With r²SCAN, we obtain for rhombohedral CsGeI3 (cesium triiodogermanate) (space group No. 160) (+1% isotropic strain within the (11-20) plane) a lowest optical phonon at the zone centre (negative if imaginary) of 15.69 cm⁻¹, a mean electronic relative permittivity of 5.087 and a long-wavelength refractive index (mean over directions) of 2.255.
Calculations on tetragonal Ti4IrAg3 (space group No. 123) with MACE-MPA-0 (machine-learned potential) yield a lowest optical phonon at the zone centre (negative if imaginary) of -69.92 cm⁻¹.
With LDA, we obtain for orthorhombic Ga (elemental gallium) (space group No. 64) (uniaxial strain ∥ [010]: +2%, transverse dimensions constant) a lowest optical phonon at the zone centre (negative if imaginary) of 59.25 cm⁻¹.
Calculations on SiGe (space group Pmna) with GFN1-xTB (tight binding) yield a lowest optical phonon at the zone centre (negative if imaginary) of 64.56 cm⁻¹.
Calculations on tetragonal La2RuAlO6 (space group No. 123) with SevenNet-0 (machine-learned potential) yield a lowest optical phonon at the zone centre (negative if imaginary) of -83.53 cm⁻¹.
Calculations on In2GaSb3 (space group Imm2) (+1.2% uniaxial strain along [100]) with PET-OMat-S (machine-learned potential) yield a lowest optical phonon at the zone centre (negative if imaginary) of 39.60 cm⁻¹.
With SevenNet-l3i5 (machine-learned potential), we obtain for MgCdIn4O8 (space group F-43m) a lowest optical phonon at the zone centre (negative if imaginary) of 79.67 cm⁻¹.
Calculations on GeWO5 (space group I4mm) with MACE-MPA-0 (machine-learned potential) yield a lowest optical phonon at the zone centre (negative if imaginary) of -165.4 cm⁻¹.